crystal, space group, system, theory, result, experiment
tetragonal Li₂MgNiH₄, "I4̄, tetragonal", -, DFT-r2SCAN, density 2.36 g/cm³; energy above competing phases 58 meV/atom; cohesive energy 2.66 eV/atom, -
brannerite-type magnesium metavanadate, -, -, DFT-r2SCAN, density 3.65 g/cm³; energy above competing phases -4 meV/atom; cohesive energy 5.78 eV/atom, -
trigonal RbNaZn₂Sb₂, "P3̄m1, trigonal", -, DFT-r2SCAN, density 4.52 g/cm³; energy above competing phases -3 meV/atom; cohesive energy 2.10 eV/atom, -
orthorhombic TaFeSi, "Pnma, orthorhombic", spin-restricted, DFT-r2SCAN, density 11.14 g/cm³; cohesive energy 6.24 eV/atom; states at Fermi level 0.71 per eV per atom, -
monoclinic LiAgFeF₆, "C2, monoclinic", -, r²SCAN+U, density 4.06 g/cm³, -
hexagonal U₂Pt₃Si, "P6₃/mmc, hexagonal", -, DFT-PBE, density 16.77 g/cm³; energy above competing phases 15 meV/atom; cohesive energy 6.34 eV/atom; states at Fermi level 1.79 per eV per atom, -
orthorhombic TaNb₂Os₄Ir, "Pmmm, orthorhombic", -, DFT-r2SCAN, density 17.70 g/cm³; cohesive energy 7.83 eV/atom; states at Fermi level 0.66 per eV per atom, -
rhombohedral K₃FeTe₂O₉, "R3̄m, rhombohedral", -, DFT-r2SCAN, density 4.75 g/cm³; energy above competing phases 53 meV/atom; cohesive energy 3.95 eV/atom, -
orthorhombic Cs₂NaGaAs₂, "Ibam, orthorhombic", -, DFT-PBE, density 4.27 g/cm³; energy above competing phases -37 meV/atom; cohesive energy 2.35 eV/atom, -
trigonal Be₂NiN₂, "P3̄m1, trigonal", -, DFT-PBE, density 4.42 g/cm³; energy above competing phases 220 meV/atom; cohesive energy 5.04 eV/atom; states at Fermi level 0.30 per eV per atom, -
LaIr3Si2, P6/mmm, -, DFT-r2SCAN, density 12.72 g/cm³; energy above competing phases 25 meV/atom; cohesive energy 6.78 eV/atom; states at Fermi level 0.31 per eV per atom, -
hexagonal BiW₃O₉, "P6/mmm, hexagonal", -, DFT-r2SCAN, density 8.36 g/cm³; energy above competing phases 75 meV/atom; cohesive energy 6.05 eV/atom; states at Fermi level 0.44 per eV per atom, -
tetragonal Sr₂MnFeO₅, "I4mm, tetragonal", -, DFT-r2SCAN, density 5.21 g/cm³; cohesive energy 5.27 eV/atom, -
monoclinic nickel tungstate, "P2₁/c, monoclinic", -, r²SCAN+U, density 7.77 g/cm³, -
ilmenite-type MnGeO3, R-3, -, r²SCAN+rVV10, density 5.65 g/cm³; energy above competing phases -11 meV/atom; cohesive energy 5.17 eV/atom, "MnGeO3 (orthopyroxene (enstatite type), Pbca): density = 4.777 g/cm³ (X-ray lattice constants)"
rhombohedral K₄Ta₃NbO₁₂, "R3̄m, rhombohedral", -, DFT-r2SCAN, density 5.52 g/cm³; energy above competing phases 51 meV/atom; cohesive energy 6.23 eV/atom, -